Relaxed structures from a DFT study of N on B's site at the perfect screw dislocation in BN (F-43m)

They can include metastable forms and reference structures, such as a clean host or a free molecule. Learned potentials proposed many of the starting structures, and made any amorphous part.

The defect in the dipole's cell (B287N289), relaxed in r2SCAN:
576
Lattice="13.5706 -12.5353 1.2763 13.1723 12.5353 -1.2763 0 0 10.2107" pbc="T T T"
N 7.884 5.987 -0.604
B 9.376 6.494 -0.477
N 9.375 8.043 -0.454
N 10.879 3.886 -0.354
N 16.785 6.03 -0.36
B 18.265 6.562 -0.436
N 15.319 3.931 -0.277
B 12.355 4.42 -0.312
B 16.789 4.469 -0.332
N 12.347 5.983 -0.335
B 13.821 6.52 -0.31
N 13.813 8.084 -0.283
B 10.853 8.574 -0.336
B 15.283 8.622 -0.277
N 13.877 1.824 -0.159
B 15.333 2.367 -0.195
N 10.846 10.131 -0.247
N 15.263 10.189 -0.197
B 12.302 10.678 -0.164
N 16.891 -0.238 0.029
B 9.507 0.195 0.008
B 25.071 0.226 0.034
B 2.736 0.284 0.027
B 13.919 0.255 -0.021
B 16.924 -1.812 0.188
N 8.152 -0.384 0.243
B 7.047 0.387 0.244
N 2.703 1.85 0.17
N 11.049 -2.398 0.25
B 4.155 2.396 0.252
N 4.157 3.95 0.341
B 19.941 -3.932 0.508
N 19.934 -2.377 0.46
B 8.085 -1.857 0.479
N 7.129 1.864 0.507
B 21.984 2.343 0.504
N 22.016 3.915 0.517
B 5.636 4.471 0.458
B 7.131 6.525 0.605
B 6.576 -3.895 0.765
N 6.572 -2.333 0.814
B 21.415 -1.932 0.755
N 20.497 1.997 0.757
B 8.65 2.33 0.792
N 8.64 3.891 0.764
B 19.01 4.493 0.813
N 10.122 5.969 0.845
N 19.011 6.041 0.793
N 5.087 -4.414 0.863
N 17.534 3.953 0.93
B 10.13 4.409 0.865
B 11.602 6.499 0.921
B 16.04 6.545 0.94
B 17.54 2.392 1.019
N 13.103 3.906 0.996
B 14.573 4.444 0.99
N 14.566 6.008 0.965
N 11.597 8.059 0.951
N 16.032 8.109 0.965
B 13.067 8.598 1.006
B 3.549 -1.806 1.085
N 21.431 -0.448 1.063
N 11.662 1.798 1.077
N 16.082 1.85 1.102
B 13.121 2.339 1.076
N 13.051 10.162 1.088
B 14.507 10.705 1.124
B 16.114 0.284 1.247
N 10.291 -0.318 1.34
N 14.672 -0.263 1.294
N 19.069 -0.296 1.31
N 25.84 -0.291 1.256
N 3.493 -0.234 1.256
B 11.719 0.225 1.263
B 22.858 0.199 1.33
B 0.54 0.255 1.299
B 4.919 0.323 1.334
B 14.708 -1.831 1.428
N 11.848 -10.739 1.483
B 13.311 -10.197 1.479
B 13.265 -3.936 1.548
N 13.254 -2.373 1.466
N 17.679 -2.349 1.547
B 10.3 -1.877 1.524
N 4.904 1.878 1.526
N 13.296 -8.631 1.557
B 14.765 -8.093 1.561
N 14.761 -6.53 1.587
B 11.799 -6.032 1.633
B 16.233 -5.997 1.61
N 11.798 -4.472 1.603
N 16.227 -4.436 1.586
B 17.7 -3.916 1.628
B 19.143 -1.869 1.592
N 20.421 0.173 1.551
N 22.771 1.766 1.614
B 10.325 -8.117 1.69
N 10.322 -6.557 1.709
N 8.838 -2.415 1.7
B 6.365 2.409 1.709
N 19.21 -6.515 1.757
B 8.83 -3.946 1.773
N 6.387 3.943 1.783
B 7.33 -5.99 1.949
N 20.701 -4.457 1.872
B 21.255 4.458 1.879
N 7.884 5.991 1.949
N 7.331 -4.437 1.956
N 19.754 3.98 2.046
B 7.885 4.436 1.953
B 22.199 -3.959 2.055
N 22.202 -2.421 2.12
B 19.77 2.441 2.082
B 9.375 6.499 2.075
B 18.265 6.562 2.119
N 9.375 8.05 2.098
B 4.336 -3.894 2.2
B 5.786 -1.792 2.25
N 9.428 1.779 2.227
N 10.879 3.887 2.199
B 12.355 4.42 2.241
B 16.791 4.469 2.219
N 12.347 5.984 2.218
N 16.785 6.03 2.193
B 13.821 6.521 2.243
B 10.852 8.578 2.217
N 4.316 -2.324 2.281
B 23.67 -1.881 2.309
N 18.292 1.865 2.282
B 10.897 2.316 2.279
N 15.319 3.931 2.275
N 13.812 8.084 2.27
B 15.283 8.623 2.276
N 10.846 10.134 2.306
N 13.877 1.824 2.393
B 15.333 2.367 2.357
N 15.262 10.189 2.356
B 12.301 10.68 2.389
N 1.295 -0.262 2.534
N 23.66 -0.323 2.506
N 5.695 -0.205 2.535
B 13.917 0.255 2.531
B 18.275 0.301 2.507
N 12.477 -0.289 2.58
N 16.858 -0.243 2.565
B 9.507 0.195 2.561
B 25.085 0.226 2.575
B 2.737 0.284 2.579
N 14.068 -10.712 2.712
B 15.524 -10.169 2.746
N 15.461 -2.351 2.748
B 12.503 -1.855 2.72
B 16.915 -1.816 2.744
N 2.704 1.851 2.723
B 11.082 -10.222 2.831
N 15.513 -8.606 2.827
N 14.011 -4.453 2.836
B 15.479 -3.918 2.829
N 11.049 -2.397 2.803
N 8.152 -0.383 2.796
B 7.047 0.388 2.797
B 4.156 2.397 2.805
N 11.071 -8.65 2.909
B 12.547 -8.116 2.865
B 16.982 -8.068 2.881
N 12.543 -6.552 2.888
N 16.981 -6.51 2.909
B 14.016 -6.016 2.863
B 11.052 -3.953 2.891
N 4.158 3.951 2.893
B 9.575 -6.026 3.031
B 18.462 -5.987 2.985
N 9.577 -4.479 3.006
N 18.458 -4.427 2.964
N 19.94 -2.347 3.005
B 8.085 -1.856 3.032
B 5.637 4.474 3.011
B 19.949 -3.91 3.066
N 7.129 1.864 3.06
B 22.007 2.351 3.057
N 22.015 3.91 3.068
N 8.085 -6.526 3.158
B 7.131 6.532 3.156
B 6.576 -3.895 3.318
B 20.448 0.411 3.312
N 20.511 1.917 3.313
B 8.65 2.331 3.345
N 8.64 3.893 3.316
N 19.012 6.038 3.349
N 5.087 -4.414 3.417
N 6.572 -2.332 3.367
B 21.469 -1.841 3.361
B 10.129 4.411 3.417
B 19.014 4.486 3.365
N 10.121 5.972 3.398
N 13.103 3.906 3.549
N 17.536 3.952 3.48
B 14.574 4.444 3.542
N 14.566 6.008 3.517
B 11.602 6.501 3.474
B 16.04 6.545 3.493
N 11.596 8.06 3.504
N 16.032 8.109 3.518
B 3.549 -1.806 3.638
N 21.542 -0.386 3.629
N 11.662 1.798 3.63
B 13.121 2.34 3.629
B 17.544 2.394 3.562
B 13.066 8.599 3.559
N 13.05 10.163 3.641
N 16.084 1.85 3.652
B 14.506 10.706 3.678
N 14.671 -0.263 3.848
N 25.843 -0.29 3.807
N 3.494 -0.234 3.809
N 19.073 -0.195 3.791
B 11.719 0.225 3.816
B 16.111 0.283 3.8
N 10.291 -0.318 3.893
B 22.868 0.197 3.866
B 0.54 0.256 3.852
B 4.919 0.323 3.887
N 11.852 -10.738 4.032
B 13.312 -10.195 4.03
N 13.253 -2.373 4.02
B 14.707 -1.831 3.982
N 13.298 -8.629 4.109
B 14.767 -8.091 4.114
N 14.763 -6.528 4.139
N 16.231 -4.429 4.138
B 13.265 -3.936 4.101
N 17.689 -2.326 4.094
B 10.3 -1.877 4.077
B 19.157 -1.779 4.109
N 4.904 1.879 4.079
B 10.325 -8.117 4.243
B 11.799 -6.032 4.186
B 16.236 -5.992 4.163
N 11.798 -4.472 4.156
B 17.708 -3.898 4.179
N 22.796 1.786 4.168
N 10.322 -6.557 4.261
N 19.211 -6.511 4.309
B 8.83 -3.946 4.326
N 8.838 -2.415 4.253
B 6.365 2.409 4.261
N 6.387 3.944 4.335
N 20.702 -4.447 4.424
B 21.256 4.449 4.431
B 7.33 -5.991 4.503
N 7.331 -4.437 4.51
B 7.885 4.437 4.505
N 7.884 5.993 4.501
B 22.202 -3.951 4.611
B 19.759 2.412 4.647
N 19.762 3.956 4.596
B 9.375 6.5 4.628
N 22.213 -2.422 4.686
N 16.785 6.029 4.745
B 18.266 6.559 4.671
N 9.375 8.05 4.654
B 4.336 -3.894 4.753
N 4.315 -2.324 4.835
B 5.785 -1.792 4.803
N 9.428 1.779 4.779
N 18.289 1.881 4.84
B 10.897 2.316 4.831
N 10.879 3.886 4.751
N 15.32 3.931 4.827
B 12.355 4.42 4.794
B 16.791 4.468 4.771
N 12.346 5.984 4.771
B 13.821 6.521 4.795
N 13.812 8.085 4.823
B 10.852 8.579 4.771
B 15.282 8.623 4.829
B 23.671 -1.877 4.867
N 13.877 1.824 4.946
B 15.334 2.367 4.908
N 10.847 10.135 4.863
N 15.261 10.189 4.91
B 12.3 10.68 4.944
B 18.315 0.33 5.013
N 1.295 -0.261 5.087
N 12.477 -0.289 5.134
N 23.667 -0.318 5.064
N 5.694 -0.205 5.088
N 16.877 -0.233 5.114
B 9.507 0.195 5.113
B 25.087 0.227 5.131
B 2.736 0.285 5.133
B 13.918 0.256 5.085
N 14.069 -10.711 5.264
B 15.524 -10.168 5.298
N 15.466 -2.346 5.3
B 12.503 -1.855 5.273
B 16.924 -1.803 5.29
N 8.152 -0.384 5.349
B 7.047 0.388 5.35
N 2.704 1.852 5.275
B 11.089 -10.215 5.386
N 15.514 -8.604 5.379
B 12.55 -8.113 5.418
B 16.983 -8.066 5.433
N 12.545 -6.549 5.44
B 14.018 -6.014 5.415
N 14.013 -4.45 5.388
B 11.052 -3.954 5.444
B 15.482 -3.913 5.381
N 11.049 -2.398 5.356
B 4.155 2.397 5.357
N 4.158 3.952 5.446
N 11.077 -8.644 5.461
N 16.983 -6.507 5.462
B 18.463 -5.982 5.537
N 18.46 -4.42 5.514
B 9.575 -6.029 5.584
N 9.576 -4.481 5.559
B 19.947 -3.897 5.612
N 19.948 -2.334 5.56
B 8.085 -1.857 5.585
N 7.129 1.864 5.612
B 22.022 2.334 5.591
N 22.012 3.9 5.62
B 5.636 4.474 5.563
N 8.084 -6.532 5.711
B 7.13 6.533 5.707
B 6.575 -3.895 5.871
N 6.572 -2.333 5.92
B 21.455 -1.854 5.905
N 20.507 1.867 5.864
B 8.65 2.33 5.897
N 8.64 3.892 5.868
B 19.014 4.479 5.916
N 10.122 5.969 5.95
N 19.013 6.032 5.899
N 5.087 -4.415 5.97
N 17.535 3.953 6.034
B 10.13 4.41 5.97
B 11.602 6.5 6.027
B 16.04 6.544 6.045
B 20.422 0.395 6.118
B 17.539 2.398 6.117
N 13.104 3.906 6.101
B 14.574 4.444 6.095
N 14.566 6.008 6.07
N 11.596 8.06 6.058
N 16.032 8.109 6.07
B 13.065 8.598 6.112
B 3.548 -1.806 6.191
N 21.523 -0.384 6.167
N 11.663 1.798 6.182
N 16.084 1.851 6.206
B 13.122 2.339 6.181
N 13.049 10.163 6.196
B 14.505 10.706 6.231
B 16.119 0.286 6.347
N 10.292 -0.318 6.446
N 14.676 -0.261 6.4
N 25.843 -0.289 6.364
N 3.492 -0.234 6.362
N 19.072 -0.204 6.379
B 11.719 0.225 6.369
B 22.875 0.199 6.395
B 0.539 0.256 6.407
B 4.918 0.323 6.44
B 14.71 -1.829 6.533
N 11.859 -10.735 6.586
B 13.315 -10.194 6.583
N 13.255 -2.372 6.572
N 17.691 -2.325 6.647
B 10.3 -1.877 6.63
N 4.903 1.878 6.631
N 13.3 -8.628 6.662
B 14.768 -8.09 6.666
N 14.764 -6.527 6.692
B 11.8 -6.032 6.738
B 16.237 -5.991 6.715
N 11.798 -4.473 6.709
N 16.232 -4.427 6.691
B 13.266 -3.936 6.653
B 17.708 -3.897 6.73
B 19.156 -1.787 6.667
N 22.798 1.782 6.714
B 10.326 -8.12 6.796
N 10.321 -6.559 6.814
N 8.838 -2.416 6.806
B 6.364 2.408 6.813
N 19.211 -6.51 6.861
B 8.83 -3.947 6.878
N 6.386 3.943 6.887
N 20.702 -4.446 6.976
B 21.257 4.443 6.982
B 7.33 -5.995 7.054
N 7.331 -4.439 7.062
N 19.761 3.95 7.146
B 7.884 4.435 7.056
N 7.884 5.989 7.052
B 22.199 -3.952 7.163
N 22.206 -2.417 7.242
B 19.744 2.412 7.216
B 9.376 6.495 7.179
B 18.265 6.56 7.221
N 9.375 8.044 7.204
B 4.336 -3.894 7.305
N 9.428 1.778 7.332
N 10.879 3.886 7.304
B 12.355 4.42 7.346
B 16.789 4.469 7.324
N 12.347 5.983 7.323
N 16.785 6.029 7.298
B 13.821 6.52 7.348
B 10.851 8.576 7.324
N 4.315 -2.324 7.387
B 23.666 -1.877 7.42
B 5.785 -1.792 7.355
N 18.283 1.879 7.399
B 10.897 2.316 7.384
N 15.319 3.931 7.38
N 13.812 8.084 7.376
B 15.282 8.622 7.381
N 10.841 10.135 7.417
N 13.878 1.824 7.499
B 15.334 2.367 7.461
N 15.262 10.189 7.462
B 12.297 10.679 7.498
N 1.292 -0.262 7.642
N 23.653 -0.317 7.616
N 5.694 -0.205 7.64
B 13.921 0.256 7.637
B 18.299 0.326 7.582
N 12.48 -0.289 7.687
N 16.875 -0.234 7.673
B 9.507 0.195 7.666
B 25.08 0.228 7.684
B 2.735 0.284 7.686
N 14.07 -10.711 7.818
B 12.505 -1.855 7.825
B 16.923 -1.806 7.842
N 2.702 1.851 7.829
B 11.092 -10.216 7.937
B 15.524 -10.168 7.851
N 15.514 -8.604 7.932
N 14.013 -4.45 7.941
B 15.482 -3.913 7.933
N 11.05 -2.398 7.909
N 15.466 -2.346 7.853
N 8.152 -0.384 7.902
B 7.047 0.387 7.902
B 4.155 2.396 7.91
N 11.076 -8.645 8.014
B 12.55 -8.113 7.97
B 16.983 -8.067 7.986
N 12.545 -6.549 7.993
N 16.982 -6.508 8.014
B 14.018 -6.014 7.967
B 11.052 -3.954 7.996
N 4.157 3.95 7.998
B 9.574 -6.031 8.136
B 18.462 -5.984 8.089
N 9.576 -4.481 8.112
N 18.46 -4.422 8.067
N 19.947 -2.339 8.12
B 8.085 -1.857 8.138
B 22.019 2.335 8.147
B 5.636 4.471 8.115
B 19.946 -3.905 8.165
N 7.129 1.864 8.165
N 22.012 3.899 8.173
N 8.084 -6.536 8.262
B 7.13 6.524 8.259
B 6.576 -3.896 8.423
N 20.506 1.871 8.422
B 8.65 2.33 8.45
N 8.64 3.891 8.421
N 19.012 6.037 8.448
N 5.087 -4.415 8.521
N 6.572 -2.333 8.472
B 21.447 -1.86 8.459
B 10.13 4.409 8.523
B 19.009 4.487 8.468
N 10.122 5.968 8.503
N 17.533 3.953 8.588
B 14.573 4.444 8.648
N 14.566 6.008 8.623
B 11.602 6.498 8.579
B 16.04 6.545 8.598
N 11.596 8.058 8.609
N 16.032 8.109 8.623
B 3.548 -1.806 8.743
B 20.417 0.408 8.729
N 11.663 1.798 8.735
B 13.122 2.339 8.734
B 17.537 2.397 8.674
N 13.104 3.906 8.654
B 13.067 8.597 8.664
N 13.05 10.162 8.747
N 21.516 -0.383 8.763
N 16.085 1.851 8.761
B 14.506 10.705 8.782
N 25.83 -0.29 8.92
N 3.493 -0.234 8.914
N 19.075 -0.209 8.946
B 11.719 0.225 8.921
B 16.122 0.287 8.904
N 10.292 -0.318 8.998
N 14.68 -0.262 8.956
B 22.87 0.205 8.955
B 0.534 0.255 8.961
B 4.919 0.323 8.992
N 11.856 -10.736 9.139
B 13.313 -10.195 9.136
N 13.255 -2.372 9.125
B 14.711 -1.829 9.086
N 13.299 -8.629 9.215
B 14.767 -8.091 9.219
N 14.763 -6.528 9.245
N 16.231 -4.43 9.244
B 13.266 -3.936 9.206
N 17.689 -2.331 9.201
B 10.3 -1.877 9.182
B 19.149 -1.798 9.222
N 4.903 1.878 9.184
B 10.325 -8.12 9.348
B 11.799 -6.032 9.291
B 16.236 -5.994 9.268
N 11.798 -4.473 9.261
B 17.706 -3.903 9.283
N 22.796 1.78 9.265
N 10.321 -6.56 9.367
N 19.21 -6.515 9.414
B 8.83 -3.947 9.431
N 8.838 -2.416 9.358
B 6.364 2.408 9.366
N 6.386 3.942 9.44
N 20.701 -4.46 9.528
B 21.254 4.451 9.536
B 7.33 -5.994 9.606
N 7.331 -4.439 9.614
B 7.885 4.434 9.61
B 22.199 -3.971 9.711
N 19.753 3.973 9.691
N 22.199 -2.438 9.784
B 19.742 2.43 9.778
B 4.336 -3.894 9.857
N 4.316 -2.324 9.939
B 5.786 -1.792 9.908
N 9.428 1.778 9.884
B 10.897 2.316 9.937
B 23.661 -1.885 9.976
N 18.287 1.874 9.955
B 18.326 0.325 10.135
N 1.294 -0.262 10.193
N 12.478 -0.289 10.238
N 23.622 -0.322 10.185
N 5.695 -0.205 10.193
N 14.067 -10.713 10.372
B 15.523 -10.17 10.404
N 15.466 -2.348 10.406
B 12.504 -1.855 10.377
B 11.086 -10.216 10.49
N 15.512 -8.607 10.485
B 12.549 -8.114 10.523
B 16.981 -8.07 10.539
N 12.545 -6.55 10.546
B 14.017 -6.015 10.52
N 14.013 -4.451 10.493
B 11.052 -3.953 10.549
B 15.481 -3.916 10.486
N 11.075 -8.646 10.567
N 16.98 -6.513 10.567
B 18.459 -5.992 10.642
N 18.455 -4.435 10.621
B 9.575 -6.029 10.689
N 9.576 -4.48 10.664
N 8.084 -6.53 10.814
